crystal & symmetry & case & theory & Bader charge of Au (in the lowest state) [e] & magnetic moment of Au (in the lowest state) [μB] & relaxation volume (in the lowest state) [Å³] & shortest Au-N distance (in the lowest state) [Å] & shortest Au-Ta distance (in the lowest state) [Å] \\
\hline
hexagonal TaN (tantalum nitride) & P-6m2 & Au$_{\mathrm{i}}$ migration & DFT-r2SCAN & -0.93 & 0.09 & 28.6 & 2.04 & 2.42 \\